At the DFT (r2SCAN) level, orthorhombic MgIr₆Al₅ (Immm, #71) shows a volume of 13.5 Å³/atom.
At the linear response in r2SCAN level, orthorhombic Sr₂CaRh (Cmcm, #63) shows an electron-phonon coupling λ in r2SCAN, with any correction for spin-orbit coupling of 0.18.
At the phonons alone in r2SCAN, at 300 K level, Cu2TiAl (Fm-3m) shows a mean free path of electrons at 300 K in r2SCAN, with any correction for spin-orbit coupling of 7.6 nm and a phonon-limited resistivity at 300 K in r2SCAN, with any correction for spin-orbit coupling of 15.46 μΩ cm.
According to DFT (r2SCAN), Zr2ZnAs (P21/m) has a magnetic moment of 0.00 μB/atom.
According to r2SCAN+rVV10, OsSbTe (P21/c) has a shear modulus of 92 GPa and a Young's modulus of 225 GPa.
According to DFT (r2SCAN), a (011̄2)-oriented surface of rhombohedral MoBe₃ (R3̄m, #166) has a work function of 4.68 eV.
According to hybrid DFT (HSE06), orthorhombic Ba₂MnS₃ (Pnma, #62) has a calculated least direct gap of 2.78 eV.
According to DFT (r2SCAN), rhombohedral HfNb₂C₂ (R3̄m, #166) has a formation energy of -0.78 eV/atom.
According to DFT (r2SCAN), orthorhombic YPdGa (Pnma, #62) has a volume of 19.6 Å³/atom.
According to DFT (r2SCAN), a (111)-oriented surface of triclinic Y₄Zr₃O₁₂ (P1, #1) has a surface energy of 0.96 J/m2.
At the r2SCAN+rVV10 level, monoclinic Ca₅CrN₅ (C2/m, #12) shows a volume of 17.8 Å³/atom.
According to DFT (r2SCAN), cubic ZrMo₃N₄ (Pm3̄m, #221) has a share of sunlight that a flat surface absorbs of 36 %, a transmittance of daylight through a film 10 nm thick of 31 %, a plasmonic quality −ε1/ε2 at 633 nm of 0.67, a reflectance at 633 nm of 68 %, a mean ε2 of the transitions between bands from 800 to 2500 nm of 31.6 and a mean absorption of a small sphere in water from 700 to 1350 nm of 4.3 μm² per μm³.
According to an independent-particle absorption spectrum (r2SCAN+rVV10, shifted to HSE06's gap), orthorhombic Zr₃O₃N₂ (Cmcm, #63) has a calculated height of the onset of absorption above the band gap of 0.04 eV, a birefringence at 589 nm of 0.341 and a refractive index at 589 nm of 2.30.
At the DD-r2SCANH with spin-orbit coupling level, Sn3SiO8 (Immm) shows an excess of the least direct gap over the band gap by DD-r2SCANH of 0.00 eV.
At the hybrid DFT (HSE06) level, tetragonal Na₂BaGeTe₄ (I4̄2m, #121) shows a magnetic moment of 0.00 μB/atom.
According to DFT (r2SCAN), hexagonal Ba₅Pa₃O₁₂ (P6̄2m, #189) has a density of 7.10 g/cm³, an energy above competing phases of -4 meV/atom, a cohesive energy of 6.67 eV/atom and a states at Fermi level of 0.37 per eV per atom.